First-principles data

Crystal  Space group  System  Theory  Remark  Result
rhombohedral LaAlO3  R-3c  interstitial H next to interstitial H, charge +2  r²SCAN  -  O Bader charge (mean of 2 atoms, 1.6 Å from defect centre) -1.54 e; O Bader charge (mean of 2 atoms, 2.1 Å from defect centre) -1.49 e; La Bader charge (mean of 2 atoms, 2.2 Å from defect centre) 2.12 e; Al Bader charge (mean of 2 atoms, 2.7 Å from defect centre) 2.52 e; Al Bader charge (mean of 2 atoms, 2.8 Å from defect centre) 2.51 e; O Bader charge (mean of 2 atoms, 3.2 Å from defect centre) -1.56 e
α-Al2O3  R-3c  La on Al's site next to Si on Al's site, charge +1, atom: O with 1 Si at 1.84 Å, 2 Al at 1.85 to 1.92 Å and 1 La at 2.52 Å, 1.8 Å from the defect  r²SCAN  -  ground-state q_Bader(O) -1.62 e; Δq_Bader(O) relative to the pristine bulk 0.05 e
α-cristobalite SiO2(101) with 4.9 single silanols per nm²  -  O atom (in C3H9O5Si; bonded to O and C) of the adsorbed product of the step O-SiMe(OMe)2* + O3 → O-Si(OMe)2(OOOMe)* (earlier: SiMe(OMe)3 binds at O-H and loses OMe as MeOH), coverage 0.61 per nm²  r²SCAN on r²SCAN+rVV10 geometries  the product may have lower forms; less sure, as electrons probably drifted into a level that the hole pulls down  QTAIM charge of O in the presence of the core hole, including the hole's charge -0.26 e; Bader electron gain ΔN of the adsorbate in response to core ionization (overestimates the transferred charge) 0.07
HfZrO4  Pc  Sr on Hf's site, polar orthorhombic phase, Hf and Zr in alternate (001) planes, charge 0  r²SCAN  -  net atomic charge from Bader analysis for one O atom 2.3 Å from the center of the defect -1.32 e; O Bader charge (mean of 3 atoms, 2.4 Å from defect centre) -1.32 e; net atomic charge from Bader analysis for one O atom 2.5 Å from the center of the defect -1.34 e; O QTAIM charge (single atom, 2.6 Å from the defect centre, lower-valued of 2 site types there) -1.32 e; Bader charge on a single O atom at 2.6 Å from the defect centre, the higher of 2 distinct values there -0.74 e; net atomic charge from Bader analysis for one O atom 2.9 Å from the center of the defect -1.33 e
HfB2 (hafnium diboride)  P6/mmm  V_B–O complex, nearest neighbors of O: 1 B  r²SCAN  -  q_Bader(O) -1.55 e; volume of the O atom's Bader basin 9.2 Å3
bare AlN(10-10)  -  O atom (bonded to C, and to Al of the surface) of intact adsorbed hexafluoroacetylacetone (enol), coverage 1.08 per nm²  r²SCAN on r²SCAN+rVV10 geometries  at best metastable, as a reacted form is lower  ground-state partial charge on O from Bader analysis -1.33 e; QTAIM charge of O in the presence of the core hole, including the hole's charge -0.77 e; Bader electron gain ΔN of the adsorbate in response to core ionization (overestimates the transferred charge) 0.19
O(2×1)/Mo(110) with threefold-hollow adsorption at θ_O = 0.5  -  surface O atom (bonded to 3 Mo, and to W of the adsorbate; 0.2 Å above the adsorbate-free surface's top heavy atom) beside intact adsorbed WCl5, θ = 0.89 nm⁻²  r²SCAN on r²SCAN+rVV10 geometries  partly dissociated, with a bond stretched by over 18%; at best metastable, as a reacted form is lower  ground-state partial charge on O from Bader analysis -1.19 e
bare (010)-oriented β-Ga2O3 surface  -  surface O atom (bonded to 2 Ga, and to C of the adsorbate; 0.9 Å above the adsorbate-free surface's top heavy atom) beside intact adsorbed acetic acid, θ = 0.73 nm⁻²  r²SCAN on r²SCAN+rVV10 geometries  the surface is metastable, as it has a lower form; at best metastable, as a reacted form is lower; a bond of the surface opens  ground-state partial charge on O from Bader analysis -1.16 e; QTAIM charge of O in the presence of the core hole, including the hole's charge -0.71 e
(OH + H)/Ge(100)-(2×1) (one pair per dimer, all OH on one side of the row)  -  surface O atom (bonded to H and Ge, and to Hf of the adsorbate; 0.1 Å above the adsorbate-free surface's top heavy atom) beside reacted HfCl4 (split into Cl3HHfO (with OH from the slab, on O) and Cl (on Ge)), θ = 0.78 nm⁻²  r²SCAN on r²SCAN+rVV10 geometries  other products may be lower  ground-state partial charge on O from Bader analysis -1.32 e; QTAIM charge of O in the presence of the core hole, including the hole's charge -0.86 e
clean m-ZrO2(-111)  -  O atom (bonded to C, and to Zr of the surface; O-C 1.29 Å, O-surface Zr 2.16 Å) of intact adsorbed CoCp(CO)2, θ = 0.75 nm⁻²  r²SCAN on r²SCAN+rVV10 geometries  less sure, as electrons probably drifted into a level that the hole pulls down  QTAIM charge of O in the presence of the core hole, including the hole's charge -0.74 e; Bader electron gain ΔN of the adsorbate in response to core ionization (overestimates the transferred charge) 0.30
(0001)-oriented hexagonal La2O3 with a hydroxylated surface carrying 10.0 OH sites per nm²  -  surface O atom (bonded to 3 La, and to Ta of the adsorbate; 0.2 Å below the adsorbate-free surface's top heavy atom) beside the adsorbed product of the step O-H* + O-Ta(NMe2)4* → (O)2Ta(NMe2)3* + HNMe2 (earlier: Ta(NMe2)5 binds at O-H and loses NMe2 as HNMe2), θ = 0.83 nm⁻²  r²SCAN on r²SCAN+rVV10 geometries  one of several forms of this termination; the surface is metastable, as it has a lower form; the product may have lower forms  ground-state partial charge on O from Bader analysis -1.26 e
ZrSiO4  I41/amd  La on Zr's site next to P on Si's site, charge -2  r²SCAN  -  O Bader charge (mean of 2 atoms, 3.1 Å from defect centre) -1.50 e; net atomic charge from Bader analysis for one Si atom 3.1 Å from the center of the defect 3.13 e; net atomic charge from Bader analysis for one O atom 3.2 Å from the center of the defect -1.50 e; net atomic charge from Bader analysis for one O atom 3.7 Å from the center of the defect -1.50 e; net atomic charge from Bader analysis for one Zr atom 3.7 Å from the center of the defect 2.73 e; net atomic charge from Bader analysis for one O atom 3.9 Å from the center of the defect -1.46 e
Nb2N (niobium subnitride)  P-31m  O interstitial, energetically preferred site, O with 6 Nb and 2 N neighbors  r²SCAN  -  q_Bader(O) -1.37 e; volume of the O atom's Bader basin 8.6 Å3
monoclinic hafnium dioxide  -  substitutional Nb impurity at the Hf site adjacent to the F interstitial, charge 0, atom: O with 1 Nb at 1.95 Å and 2 Hf at 2.11 to 2.15 Å, 1.9 Å from the defect  r²SCAN  -  ground-state q_Bader(O) -1.22 e; Δq_Bader(O) relative to the pristine bulk 0.07 e
bare (0001)-oriented β-Si3N4 surface  -  O atom (bonded to C and Ti; one of 2 alike) of intact adsorbed Ti(OiPr)4, θ = 0.67 nm⁻²  r²SCAN on r²SCAN+rVV10 geometries  the surface is metastable, as it has a lower form  ground-state partial charge on O from Bader analysis -1.14 e; QTAIM charge of O in the presence of the core hole, including the hole's charge -0.70 e; Bader electron gain ΔN of the adsorbate in response to core ionization (overestimates the transferred charge) 0.26; full span of initial-state O 1s XPS shifts within the set of like atoms (highest − lowest) 0.30 eV
clean GaN(10-10)  -  O atom (in C3H7O; bonded to C, and to Ga of the surface) of reacted iPrOH (split into C3H7O (on Ga) and H (on N)), θ = 1.01 nm⁻²  r²SCAN on r²SCAN+rVV10 geometries  other products may be lower  ground-state partial charge on O from Bader analysis -1.23 e; QTAIM charge of O in the presence of the core hole, including the hole's charge -0.71 e; Bader electron gain ΔN of the adsorbate in response to core ionization (overestimates the transferred charge) 0.26